{"formula": "hydroxylated wurtzite ZnO(0001) (5.6 bridging OH/nm²)", "case": "surface O atom (bonded to 2 Zn, and to Ga of the adsorbate; 0.2 Å above the adsorbate-free surface's top heavy atom) beside the adsorbed product of the step O-GaMe2* + H2O → O-GaMe(OH)* + CH4 (earlier: GaMe3 binds at O-H and loses Me as CH4), coverage = 0.92/nm2", "xc": "r2SCAN ΔSCF on r2SCAN+rVV10 geometries", "remark": "its lab check passed, but had no case like this; the slab has an unscreened polarization field; the product may have lower forms", "final-state contribution to the O 1s core-level shift relative to the substrate peak [eV]": 0.21}